First-principles data

Q: What does r2SCAN+D3(BJ) give for V3TeSe [Cmcm] (remark: doubtful)?
A: The energy relative to the composition-weighted average of V$_{3}$Te$_{2}$ and V$_{3}$Se$_{2}$ in their I4/mmm forms is 6.632 meV per atom.